Simulation summary

We ran RPBE//r2SCAN+rVV10 on a previously adsorbate-free noncrystalline InGaZnO₄ surface in which 0.9 oxygen atoms per nm² have been exchanged for sulfur (1.16 nm² surface cell) (remark: one patch of a glass that a learned potential made) and found that its change in the vacuum level from the unmodified surface, with potentials aligned deep in the slab is 0.09 eV.

When Co at the Σ13 (31-40)[0001] symmetric tilt grain boundary in hcp Ru (one solute atom per 0.83 nm²) is calculated with r2SCAN (remark: not checked against measurements; the host has moments that may be an artifact), the segregation energy to the free surface, referenced to a substitutional solute in bulk Ru, most favourable site on either fracture surface (negative favours segregation) is -0.85 eV.

When the reaction MoO2Cl2 → MoO2Cl* + Cl* at a full inhibitor layer of bis(dimethylamino)dimethylsilane (bound by SiMe2(NMe2)2 → SiC4H12N* + C2H6N*; 1.1 per nm²) on clean TiN(100) (1.78 nm² supercell) is calculated with optB88-vdW//r2SCAN+rVV10 (remark: not checked against measurements), the ΔE, separated reactants → adsorbed products is -3.66 eV.

When the reaction Zn* + pyridine(g) → Zn(py)* (py = pyridine) at a top Zn atom (originally bonded to 4 F and 1 O) on fluorinated (101̄0) facet of wurtzite-phase ZnO carrying 11.9 F per square nanometre (1.34 nm² surface cell) is calculated with HSE06-D3(BJ)//r2SCAN+rVV10 (remark: not checked against measurements; a state may be metastable; the surface is metastable, as it has a lower form), the energy change on ligand uptake is -1.13 eV.

When the gas-phase electron–SnF₂(OH) collision process yielding the SnF(OH)⁺ fragment ion, a neutral F atom and 2 free electrons is calculated with ωB97M-V//ωB97X-D3(BJ) (remark: not checked against measurements), the 0 K thermochemical limit for the reaction is 12.91 eV.

When the reaction Rh(CH3CH(CH2)CH3)(CO)2* → Rh(CH3C(CH2)CH3)(CO)2* + H* on Al/Rh-terminated RhAl(110) is calculated with optB88-vdW//rev-vdW-DF2 (remark: the same calculation in rev-vdW-DF2 missed its lab check; the barrier may be too low, as DFT didn't follow the whole path), the reaction barrier measured from the adsorbed reactant is 0.38 eV.

We ran r2SCAN-D4//ωB97X-D3(BJ) on the gas-phase reaction MoOF4 + Si(OCH3)(OSiH3)3 → MoO(OSi(OSiH3)3)F3 + CH3F (second reactant: a molecular model of a methoxy group; surface modeled: silica) (remark: not checked against measurements; the new group bends back onto the metal, which a surface may not allow) and found that its 298 K reaction enthalpy is -9.1 kJ mol⁻¹.

When the gas-phase dissociative ionization e⁻ + AsH(NH2) → AsH⁺ + NH2 + 2 e⁻ is calculated with B2GP-PLYP-D3(BJ)//ωB97X-D3(BJ) (remark: not checked against measurements), the 0 K thermochemical limit for the reaction is 12.20 eV.

When erbium at the gallium position in cubic gallium arsenide (neutral charge state, defect density 1×10²⁰ cm⁻³) is calculated with PBEsol (partly with r2SCAN force constants) + T-matrix and Boltzmann transport (remark: the same calculation in r2SCAN missed its lab check; from a small supercell, whose images affect the defect strongly), the phonon thermal conductivity at 200 K is 23.1 W m⁻¹ K⁻¹, the phonon thermal conductivity at 400 K is 13.3 W m⁻¹ K⁻¹ and the phonon thermal conductivity at 600 K is 9.44 W m⁻¹ K⁻¹.

When ruthenium at the aluminum position in monoclinic ScAl₇N₈ (Cm, no. 8) (atomically ordered alloy, substitution at the 2a Wyckoff site, 4 neighbouring N atoms, average site–N distance 1.91 Å) is calculated with r2SCAN (remark: the spin is unsure), the on-site magnetic moment of Ru in the +3 charge state, integrated over the PAW sphere is 1.13 μB, the on-site magnetic moment of Ru in the +2 charge state, integrated over the PAW sphere is 0.66 μB, the on-site magnetic moment of Ru in the 0 charge state, integrated over the PAW sphere is 0.67 μB, the on-site magnetic moment of Ru in the -2 charge state, integrated over the PAW sphere is 2.15 μB and the on-site magnetic moment of Ru in the -3 charge state, integrated over the PAW sphere is 1.44 μB.

We ran rev-vdW-DF2//r2SCAN+rVV10 on the etch step *HfF4 + *O + HF(g) + HF(g) → *HfF4-F + *O-H + HF(g) (HF splitting its H-F bond over HfF4 and O, with a second HF as the proton's relay) on non-crystalline HfO₂ with 6.7 F atoms per square nanometre (Hf site with initial d(Hf–O) = 1.96, 2.03, 2.03 Å and d(Hf–F) = 2.16, 2.18, 2.25, 2.43 Å, 1.19 nm² supercell) (remark: not checked against measurements; a barrierless path may exist; a higher saddle may lie on the way; one patch of a glass that a learned potential made; one site of one small amorphous model; other bonds change too; the saddle covers only a later part of the step; the saddle may be that of another motion; the surface is metastable, as it has a lower form) and found that its maximum energy climb along the path through desorption, from any state to a later one is 0.89 eV.

When the reaction Co(iPr-dad)2* → Co(iPr-dad)* + iPr-dad* on Al/Co-terminated CoAl(110) (iPr-dad: 1,4-diisopropyl-1,4-diazabutadiene) is calculated with r2SCAN+rVV10//rev-vdW-DF2 (remark: the same calculation in rev-vdW-DF2 missed its lab check; the energy of spin polarization is rev-vdW-DF2's; may be off by tenths of an eV, from the treatment of spin; may be too high, as its change with spin is borrowed; DFT didn't follow the whole path; the slab's lower magnetic state isn't used), the reaction barrier measured from the adsorbed reactant is 0.96 eV.

When a near-interface Ga dangling bond backed by three N, SiO₂ on the polar faces of Al₀.₂₅Ga₀.₇₅N (0.6 Å into the Al0.25Ga0.75N from interface 1, the metal face, (0001), of Al0.25Ga0.75N against SiO2, total charge 0, reaction: among the atoms of Ga• + HF, a step that breaks O-H and forms O-H) is calculated with r2SCAN (remark: one path at one site in one model; a more direct path may be much lower; more than one step, with one saddle converged; the reactants have a lower arrangement; not checked against measurements), the forward activation energy is 1.01 eV.

We ran scalar-relativistic MP2 on the Ni–Re pair (neutral atoms, isolated) (lowest-energy electronic solution found, head-on encounter, energy as ECM) (remark: not checked against measurements; lacks spin-orbit coupling, which matters here; far from CCSD(T), as second order isn't enough) and found that its r_min(E = 10 eV) is 1.480 Å.

When the reaction N-H* + AlH3(NMe3) → N-AlH2(NMe3)* + H2 (AlH3(NMe3) = trihydrido(trimethylamine)aluminium) on non-crystalline Si₃N₄ with 4.3 surface NH₂ and 4.3 surface NH per square nanometer (A = 1.16 nm², P = 10 Pa) is calculated with transition-state theory on HSE06-D3(BJ)//r2SCAN+rVV10 (remark: r2SCAN+rVV10 missed its lab check on sticking probabilities; its edge-sharing tetrahedra may be unusually reactive; one patch of a glass that a learned potential made; the slab has a lower form; with estimated vibrations), the log₁₀ of the net reaction rate per surface site (s⁻¹) at 150 °C, side reactions ignored is 0.7, the log₁₀ of the net reaction rate per surface site (s⁻¹) at 250 °C, side reactions ignored is 0.8, the log₁₀ of the net reaction rate per surface site (s⁻¹) at 350 °C, side reactions ignored is 0.8 and the log₁₀ of the net reaction rate per surface site (s⁻¹) at 450 °C, side reactions ignored is 0.8.

When nitrogen at the oxygen position in rutile tin dioxide (q = +2, S = 1/2, approximately C1 symmetry) is calculated with DD-PBE0 on HSE06 geometries (remark: this charge is never the stable one), the N↑ − N↓ summed over all N atoms is 0.80 electrons, the N↑ − N↓ summed over all O atoms is 0.20 electrons and the N↑ − N↓ summed over all Sn atoms is 0.01 electrons.

When W(CO)₆ on the hydroxylated (111) surface of cubic bixbyite Y₂O₃, 3.1 bridging OH nm⁻² (adsorbed as the whole molecule, 0.52 per square nanometre) is calculated with r2SCAN+rVV10, the Bader charge on the adsorbate (net, positive for electron loss) is -0.37 e and the VL shift upon adsorption is 1.18 eV.

We ran LC-ωPBE-D3(BJ)/SMD//B3LYP-D4 with no outer waters on the aqueous equilibrium [Zn(H2O)6]²⁺ + C6H5O⁻ ⇌ [Zn(C6H5O)(H2O)5]⁺ + H2O (ligand, in any protonation state: phenolate) (remark: the same calculation in ωB97M-V/SMD missed its lab check; the method's mean absolute error on like measurements is 8.8 log units) and found that its lg K for complex formation at 25 °C is 8.4.

We ran r2SCAN+rVV10 on the etch step (*Si)3Si• + CCl4(g) → (*Si)3SiCl + CCl3(g) (the dangling bond taking Cl from CCl4) on H-Si(111) surface with each top Si atom singly terminated (1.15 nm² surface cell) and found that its d(Si–Cl) of the new bond in the product is 2.09 Å.

We ran scalar-relativistic r2SCAN on the K–Nb pair (neutral atoms, isolated) (lowest state found, repulsive part of V(R), classical collision of moving Nb with stationary K, lab-frame projectile energy) (remark: not checked against measurements) and found that its −(1/N)(dE/dx)_n at E = 338 eV is 586 eV Å², its −(1/N)(dE/dx)_n at E = 1013 eV is 1050 eV Å², its −(1/N)(dE/dx)_n at E = 3376 eV is 1800 eV Å² and its −(1/N)(dE/dx)_n at E = 10129 eV is 2590 eV Å².

When the reaction Y-O + H2O → Y-OH + H-O of one molecule with one Y-O bond in a-Y₂Si₂O₇ (at one 2.39 Å bond chosen for a low-lying TS, where the attacked Y has 8 O neighbors and the leaving O has 1 Si and 2 Y, at 92° and 112° to the bond) is calculated with PBE0-D3(BJ) on r2SCAN+rVV10 geometries (remark: the same calculation in r2SCAN+rVV10 missed its lab check on reaction energies; a learned potential made the glass; other bonds change too; the search is unsure in glasses with a metal; the molecule falls apart with no barrier), the energy of the product minus that of the free molecule plus the empty glass is -1.28 eV.

We ran rev-vdW-DF2//r2SCAN+rVV10 on SiH3(NMe2) adsorbed on α-cristobalite SiO2(101) with 4.9 single silanols per nm² (adsorbed as the whole molecule, 0.61 per square nanometre) (remark: the same calculation in r2SCAN+rVV10 missed its lab check) and found that its adsorption energy (negative if bound) is -0.71 eV.

We ran vdW-DF2 on H2S adsorbed on bare Ti(0001) (coverage 0.84 per nm², reacted: split into S (on Ti) and 2 × H (on Ti), 2 S-H bonds opened) (remark: the same calculation in r2SCAN+rVV10 missed its lab check; other products may be lower) and found that its E_ads for reactive adsorption from the gas phase (negative if exothermic) is -5.34 eV.

We ran B2GP-PLYP-D3(BJ)//ωB97X-D3(BJ) on the gas-phase dissociative ionization e⁻ + GaCl2(AsH3) → GaCl(AsH3)⁺ + Cl + 2 e⁻ (remark: not checked against measurements) and found that its 0 K thermochemical limit for the reaction is 10.57 eV.

We ran PBEsol + Boltzmann transport on D8m pentatungsten trisilicide (remark: the same calculation in r2SCAN missed its lab check; the mean free path is too short for Boltzmann transport to be reliable) and found that its ρph along the a axis at 673 K is 111 micro-ohm cm, its ρph along the c axis at 673 K is 135 micro-ohm cm and its orientationally averaged phonon-limited resistivity at 673 K is 118 micro-ohm cm.

We ran CCSD(T)//ωB97X-D3(BJ) on Cl atom elimination from AuCl(N₂) upon gas-phase electron capture to leave the Au(N₂)⁻ anion (remark: not checked against measurements) and found that its 0 K thermochemical limit for the reaction is 1.73 eV.

When BCl₃ adsorbed on the Rh(211) surface is calculated with rev-vdW-DF2, the change in zero-point energy upon adsorption is -0.01 eV, the Bader charge on the adsorbate (net) is -0.32 e, the adsorption-induced work function shift Δφ for a surface area of 1.07 nm² per adsorbate is -0.05 eV and the highest harmonic wavenumber of the adsorbate is 620 cm-1.

We ran rev-vdW-DF2//r2SCAN+rVV10 on the reaction O-H* + MoCl5 → O-MoCl4* + HCl at a full inhibitor layer of butylphosphonic acid (bound by BuPO3H2 + OH* → PC4H10O3* + H2O; 3.4 per nm²) on amorphous TiO2 with 4.1 OH per nm² (1.46 nm² cell) (remark: not checked against measurements; from a constrained structure, not a true saddle; one patch of a glass that a learned potential made) and found that its apparent activation energy relative to the separated reactants is 2.12 eV, its ΔE‡ (from the adsorbed state) is 2.81 eV and its TS energy on the inhibited surface relative to that on the uninhibited surface, each at its best site is 2.83 eV.

When a Si atom (in F3Si; bonded to 3 F, and to Si of the surface) of reacted SiF4 (split into F3Si (on Si) and F (on Si)) on clean NiSi(010) slab (Miller indices referred to the Pnma cell with b shortest) (coverage 0.89 × 10¹⁴ cm⁻²) is calculated with RPBE ΔSCF on r2SCAN+rVV10 geometries (remark: its lab check passed, but had no case like this; the thin slab distorts; the surface is metastable, as it has a lower form; other products may be lower), the BE(Si 2p3/2) relative to the Fermi edge with single-line experimental calibration is 102.17 eV and the Si 2p3/2 CLS relative to the substrate component is 2.49 eV.

When an isolated pair of neutral Br and Rb atoms (lowest electronic state found, relative to the separate atoms) is calculated with scalar-relativistic ωB97M-V (remark: not checked against measurements), the two-body interaction energy at 2.2 Å separation is -0.860 eV and the two-body interaction energy at 2.4 Å separation is -2.715 eV.

When tetragonal Mg₂Ir₅AlB₂ (P4/mbm, no. 127) (DFT-r2SCAN optimised crystal structure) is calculated with PBEsol, the average carrier speed at the Fermi level is 6.86 ×10⁵ m/s.

When silicon at a Σ7 (321)[1̄11] symmetrical tilt grain boundary in face-centered cubic iridium (sitting substitutionally on Ir positions, solute excess counted as 3.62 solute atoms per nm²) is calculated with LAK + Landauer transport (remark: the same calculation in r2SCAN missed its lab check on pure metals' clean boundaries; the solute changed the boundary's structure; the functionals differ widely on the added resistance; may not be converged), the change in specific resistance relative to the clean grain boundary is -0.093 fΩ m², the resistance–area product (RA) is 0.723 fΩ m², the average reflection probability R is 58.8 % and the G/A (Landauer) is 0.8132 ×10¹⁵ S/m².